* (001)-oriented Pd₃TiO₅ surface (P2/m): learned potential, on a structure that it relaxed and DFT didn't MLIP adsorption energy of H (MLIP-relaxed structure, no DFT relaxation) -0.63 eV, ML-potential ΔE_ads(H₂O) on the ML-relaxed, not DFT-relaxed, structure -1.04 eV, E_ads(H) − E_ads(H₂O) (ML potential energies and geometry, not DFT-relaxed) 0.41 eV